formula; space group; case; functional; remark; result
ordered Hf0.5Zr0.5O2; Pc; defect pair of a hydrogen interstitial defect and a tungsten-for-hafnium substitution, net spin moment: 1 μB for charge +2, 2 μB for charge +1, metastable defect configuration for charge +1; r2SCAN; "the pair isn't bound at some charges; this method missed its lab check"; "E(+/2+) - E_VBM 2.62 eV; E_CBM - E(+/2+) 1.85 eV"
Ge4SeS3; P-1; Rh on Ge's site, an ordered alloy, on the 2i site with 2 S + 1 Se neighbours at a mean 2.48 Å; r2SCAN+rVV10 with HSE06 band edges; "a lower state may be missing; less sure for a partly filled d or f shell"; "E(0/+) - E_VBM 0.41 eV; E_CBM - E(0/+) 1.21 eV; E(-/0) - E_VBM 0.75 eV; E_CBM - E(-/0) 0.87 eV"
MgAl2O4 spinel; -; phosphorus-for-oxygen substitution; r2SCAN with HSE06 band edges; "the host's gap may be too narrow; this method missed its lab check"; "E(0/+) - E_VBM 3.37 eV; E_CBM - E(0/+) 3.81 eV; E(-/0) - E_VBM 4.13 eV; E_CBM - E(-/0) 3.06 eV"
Zn4SeS3; P-43m; Ta on Zn's site, an ordered alloy; HSE06; "spin-orbit coupling matters here, and is left out; less sure for a partly filled d or f shell; the host's gap may be too narrow"; "E(2+/3+) - E_VBM 0.62 eV; E_CBM - E(2+/3+) 2.41 eV; E(+/2+) - E_VBM 1.14 eV; E_CBM - E(+/2+) 1.89 eV"
alpha-Ga2O3; R-3c; Sr on Ga's site; HSE06; "the host's gap may be too narrow; not checked against measurements"; "E(-/+) - E_VBM 1.12 eV; E_CBM - E(-/+) 3.51 eV"
Sb on Se's site in free-standing monolayer 1T-SnSe2; -; -; dielectric-dependent range-separated hybrid r2SCAN; "depends on the cell's size; one charge is never the lowest (negative U); such values missed their lab check"; "E(-/0) - E_VBM 1.61 eV; E_CBM - E(-/0) 0.75 eV; vacuum-aligned ε(0/-1) -5.44 eV"
Mg_S defect in a free-standing 2H-MoS2 monolayer; -; -; HSE06; such values missed their lab check; "E(+/2+) - E_VBM -0.37 eV; E_CBM - E(+/2+) 2.59 eV; vacuum-aligned ε(+2/+1) -6.75 eV; E(0/+) - E_VBM 0.60 eV; E_CBM - E(0/+) 1.62 eV; vacuum-aligned ε(+1/0) -5.77 eV"
wurtzite GaN; P63mc; Ca on Ga's site next to Mn on Ga's site, net spin 3 μB at charge 0 and 4 μB at charge -1; HSE06; -; "E(-/0) - E_VBM 1.35 eV; E_CBM - E(-/0) 1.86 eV"
wurtzite ZnO; P63mc; In on Zn's site next to a vacancy of Zn, in its lowest form at each charge; DD-r2SCAN; not checked against measurements; "E(0/+) - E_VBM 0.95 eV; pressure coefficient of ε(+1/0) − E_V -24 meV/GPa; pressure coefficient of the depth of the (+1/0) charge transition level below the conduction band edge 40 meV/GPa"
sapphire (Al2O3); -; defect pair of an yttrium-for-aluminum substitution and an yttrium-for-aluminum substitution, energetically preferred configuration in each charge state; r2SCAN; not checked against measurements; "E(0/+) - E_VBM 0.09 eV; pressure coefficient of ε(+1/0) − E_V 0 meV/GPa; pressure coefficient of the depth of the (+1/0) charge transition level below the conduction band edge 49 meV/GPa"
monoclinic HfO2; -; defect pair of a copper interstitial defect and a barium-for-hafnium substitution, energetically preferred configuration in each charge state; DD-r2SCAN; not checked against measurements; "E(3-/-) - E_VBM 5.74 eV; pressure coefficient of ε(-1/-3) − E_V 31 meV/GPa; pressure coefficient of the depth of the (-1/-3) charge transition level below the conduction band edge -24 meV/GPa"
GaAs; -; sodium-for-gallium substitution, energetically preferred configuration in each charge state; DD-r2SCAN; -; "E(2-/-) - E_VBM 0.51 eV; pressure coefficient of ε(-1/-2) − E_V 8 meV/GPa; pressure coefficient of the depth of the (-1/-2) charge transition level below the conduction band edge 106 meV/GPa"
cubic BAs; -; defect pair of a carbon-for-arsenic substitution and a beryllium-for-boron substitution, energetically preferred configuration in each charge state; DD-r2SCAN; "the pair may not be bound; not checked against measurements"; "E(2-/-) - E_VBM 0.52 eV; pressure coefficient of ε(-1/-2) − E_V -1 meV/GPa; pressure coefficient of the depth of the (-1/-2) charge transition level below the conduction band edge -5 meV/GPa"
cubic ordered In0.25Al0.75As; P-43m; titanium interstitial defect, atomically ordered alloy; G₀W₀@r2SCAN + r2SCAN relaxation energies; "a lower state may be missing; less sure for a partly filled d or f shell; a charge may not be stable; an unsure finite-size correction; not converged with the cell's size; not checked against measurements"; E(3+/4+) - E_VBM 0.19 eV
rhombohedral LaAlO3; -; gadolinium-for-aluminum substitution; r2SCAN with HSE06 band edges + a polaron self-interaction correction; "r2SCAN misplaces the host's 4f levels; the host's gap may be too narrow"; "E(0/+) - E_VBM 0.72 eV; E_CBM - E(0/+) 4.60 eV"
alpha-quartz GeO2; P3121; Rh on Ge's site; HSE06; "less sure for a partly filled d or f shell; the host's gap may be too narrow"; "E(+/2+) - E_VBM 0.70 eV; E_CBM - E(+/2+) 4.89 eV; E(0/+) - E_VBM 2.30 eV; E_CBM - E(0/+) 3.29 eV; E(-/0) - E_VBM 3.65 eV; E_CBM - E(-/0) 1.93 eV"
F on Sb's site in free-standing monolayer antimonene (buckled honeycomb); -; -; HSE06; "the same atoms are lower as another defect; such values missed their lab check"; "E(-/0) - E_VBM 1.53 eV; E_CBM - E(-/0) 0.28 eV; vacuum-aligned ε(0/-1) -3.72 eV"
wurtzite BeO; P63mc; tantalum interstitial defect; r2SCAN with HSE06 band edges; "a lower state may be missing; spin-orbit coupling matters here, and is left out; less sure for a partly filled d or f shell; a charge may not be stable; the host's gap may be too narrow"; "E(-/0) - E_VBM 7.00 eV; E_CBM - E(-/0) 2.57 eV"
AlAs; -; titanium-for-aluminum substitution, spin state with total moment 0 μB for defect charge +1 and 1 μB for defect charge 0; r2SCAN; this method missed its lab check; "E(0/+) - E_VBM 0.75 eV; E_CBM - E(0/+) 1.06 eV"
diamond-cubic Ge; Fd-3m; N on Ge's site next to interstitial O, net spin 0 μB at charge +1 and 1 μB at charge 0; r2SCAN; "depends on the cell's size; this method missed its lab check"; "E(0/+) - E_VBM 0.04 eV; E_CBM - E(0/+) 0.40 eV"
monoclinic Al7BN8; Cm; silver-for-boron substitution, atomically ordered alloy; DD-RSH-CAM; "less sure for a partly filled d or f shell; a charge may not be stable; the carriers may be the host's own"; "E(4-/2-) - E_VBM 5.83 eV; E_CBM - E(4-/2-) 0.06 eV"
AlN; -; defect pair of a hydrogen interstitial defect and a calcium-for-aluminum substitution, spin state with total moment 1 μB for defect charge +1 and 0 μB for defect charge 0; HISS; this method missed its lab check; "E(0/+) - E_VBM 0.93 eV; E_CBM - E(0/+) 5.68 eV"
α-Bi2Se3; -; gold-for-bismuth substitution; r2SCAN+rVV10 with HSE06 band edges; "spin-orbit coupling matters here, and is left out; less sure for a partly filled d or f shell; this method missed its lab check"; "E(2-/0) - E_VBM 0.26 eV; E_CBM - E(2-/0) 0.55 eV"
2H-WSe2; P63/mmc; Ni on W's site; HSE06; "less sure for a partly filled d or f shell; a charge may not be stable; this method missed its lab check"; E(0/+) - E_VBM 0.04 eV